Q: What does PBEsol+D3(BJ) give for the point defect Ge$_\text{Ga}$ in GaAl$_5$ (P$\bar{3}$m1, #164) (1 in 4)?
A: The density of states within about 0.4 eV of the Fermi level is 0.408 states/eV per atom.

Q: What does r2SCAN+rVV10 give for C11b Cr$_2$Al?
A: The density of states within about 0.4 eV of the Fermi level is 0.715 states/eV per atom.

Task: estimate the DFT-PBEsol result for a neutral Ru vacancy (site 1 of 3) in Sc4Ru3Pd (P4/mmm) (32-atom cell).
Answer: density of states within about 0.4 eV of the Fermi level 0.574 states/eV per atom

Q: What does DFT (r2SCAN) give for the point defect Mo$_\text{Co}$ in delafossite PdCoO$_2$ (1 in 7)?
A: The density of states within about 0.4 eV of the Fermi level is 0.323 states/eV per atom, the spin polarisation near the Fermi level is 26.94 %, the net spin moment of the cell is 2.84 μB and the largest spin moment on one atom is 1.806 μB.

Q: What does hybrid DFT (HSE06) give for the point defect C$_\text{P}$ in Zr$_4$CuP (P4/mcc, #124) (1 in 4)?
A: The density of states within about 0.4 eV of the Fermi level is 0.710 states/eV per atom.

Q: What does DFT (r2SCAN) give for CaCo2In9 (P6/mmm)?
A: The density of states within about 0.4 eV of the Fermi level is 0.310 states/eV per atom.

Task: estimate the DFT-PBEsol result for the point defect Sc$_\text{Hf}$ (8-fold site) in Hf$_5$Sn$_3$ (P6$_3$/mcm, #193) (1 in 20).
Answer: density of states within about 0.4 eV of the Fermi level 0.617 states/eV per atom

Q: What does r2SCAN-L give for the point defect Br$_\text{Se}$ (site 1 of 3) in Nb$_2$W$_2$S$_5$Se$_3$ (P1, #1) (1 in 6)?
A: The density of states within about 0.4 eV of the Fermi level is 0.416 states/eV per atom.

Task: estimate the DFT-PBEsol result for the point defect Mn$_\text{Mo}$ (next to 4 Mo and 4 Nb) in TaNb$_2$Mo$_3$ (Cmmm, #65) (1 in 12).
Answer: density of states within about 0.4 eV of the Fermi level 0.728 states/eV per atom

Task: estimate the hybrid DFT (HSE06) result for a neutral N interstitial in Pt2Pd5Al (Pbam) (32-atom cell).
Answer: density of states within about 0.4 eV of the Fermi level 0.598 states/eV per atom

Q: What does DFT (r2SCAN) give for a vanadium-for-Mn substitution in full-Heusler MnCo$_2$Al (1 in 8) (remark: doubtful)?
A: The density of states within about 0.4 eV of the Fermi level is 0.607 states/eV per atom, the spin polarisation near the Fermi level is 30.79 %, the net spin moment of the cell is 30.49 μB and the largest spin moment on one atom is 3.032 μB.

Task: estimate the hybrid DFT (HSE06) result for the point defect Ti$_\text{V}$ in Ta$_2$Nb$_3$VC$_3$ (P3m1, #156) (1 in 4).
Answer: density of states within about 0.4 eV of the Fermi level 0.240 states/eV per atom

Task: estimate the GAM result for AgCrSnSe4 (Imma).
Answer: density of states within about 0.4 eV of the Fermi level 0.261 states/eV per atom, spin polarisation near the Fermi level 31.83 % and largest spin moment on one atom 3.418 μB

Q: What does DFT-PBEsol give for the neutral point defect Si$_\text{Co}$ in LaIrCoSi$_2$ (I$\bar{4}$m2, #119) (25-atom cell)?
A: The density of states within about 0.4 eV of the Fermi level is 0.553 states/eV per atom.

Q: What does HSEsol give for the neutral point defect La$_\text{Mg}$ (next to 4 La, 4 Mg and 6 Zn) in Mg$_3$La$_2$Zn$_3$ (R3m, #160) (32-atom cell)?
A: The density of states within about 0.4 eV of the Fermi level is 0.402 states/eV per atom.

Q: What does hybrid DFT (HSE06) give for the point defect W$_\text{Mo}$ in ZrMo$_2$B$_4$ (C2/m, #12) (1 in 10)?
A: The density of states within about 0.4 eV of the Fermi level is 0.270 states/eV per atom.

Task: estimate the hybrid DFT (HSE06) result for the point defect Fe$_\text{Mg}$ in Ba$_2$MgRuO$_6$ (Fm$\bar{3}$m, #225) (1 in 4) (remark: not the ground state).
Answer: density of states within about 0.4 eV of the Fermi level 0.027 states/eV per atom, spin polarisation near the Fermi level 96.26 %, net spin moment of the cell 14 μB and largest spin moment on one atom 4.158 μB

Task: estimate the DFT (LDA) result for Ca$_3$CuIn$_3$Si$_2$ (P31m, #157).
Answer: density of states within about 0.4 eV of the Fermi level 0.286 states/eV per atom

Q: What does DFT (LDA) give for the neutral point defect V$_\text{Ba}$ (site 1 of 3) in LiBa$_5$Nb$_4$O$_{15}$ (R$\bar{3}$m, #166) (25-atom cell)?
A: The density of states within about 0.4 eV of the Fermi level is 0.434 states/eV per atom.

Q: What does HSEsol give for C substituting for N (site 1 of 3) in ZrNb2N3 (P-6m2) (1 in 24)?
A: The density of states within about 0.4 eV of the Fermi level is 0.222 states/eV per atom.

Task: estimate the DFT (r2SCAN) result for Fe substituting for V in CaMn3V4O12 (Im-3) (1 in 8).
Answer: density of states within about 0.4 eV of the Fermi level 0.341 states/eV per atom, spin polarisation near the Fermi level 60.91 %, net spin moment of the cell 40.98 μB and largest spin moment on one atom 4.021 μB

Q: What does r2SCAN+SOC give for the point defect Sn$_\text{In}$ (site 3 of 5) in In$_5$GaP$_2$Sb$_4$ (P1, #1) (1 in 10)?
A: The density of states within about 0.4 eV of the Fermi level is 0.165 states/eV per atom.

Task: estimate the SOGGA11 result for the point defect Ir$_\text{Pt}$ (6-fold site) in LaPt$_4$Ni (P$\bar{3}$1m, #162) (1 in 24).
Answer: density of states within about 0.4 eV of the Fermi level 0.799 states/eV per atom

Task: estimate the rev-vdW-DF2 result for As substituting for Se (site 1 of 2) in Pt3S2Se2Te2 (P3m1) (1 in 8).
Answer: density of states within about 0.4 eV of the Fermi level 0.316 states/eV per atom